DFT results

According to HSE, Cs3BiTeO6 in R3m has an atomic volume of 21.4 Å^3/atom.

According to r2SCAN+D4, orthorhombic AgHgSI in Pmma, #51 has an electron effective mass for density of states calculations of 0.28 m₀, a smallest vertical gap to the next band up among states near the conduction band edge of 0.70 eV, a smallest principal value of the conduction-band effective mass tensor of 0.25 m₀, an electron effective mass in the heaviest direction of 0.37 m₀, a splitting between the lowest and next conduction bands at the conduction band minimum of 0.80 eV and a hole DOS mass of 3.71 m₀.

According to r2SCAN with independent particles and HSE06's gap, where absorption reaches 1 per μm, Zn6Ge3Se5S7 in P1 has a photon energy at α = 1 × 10⁴ cm⁻¹ of 2.53 eV.

At the r2SCAN+U level, Bi2CoAlO6 in R3 shows a density of 9.01 g/cm3 and an energy above the convex hull of competing phases of 88 meV atom⁻¹.